At the DFT (r2SCAN) level, Pd5Te6 (C2/m) shows a computed band gap with spin-orbit coupling of 0.00 eV.